When B1 YN (uniaxial strain ε = -3% along [001]) is calculated with r²SCAN, the strain energy per atom is 14.06 meV per atom and the σ (uniaxial, tension positive) is -10.78 GPa.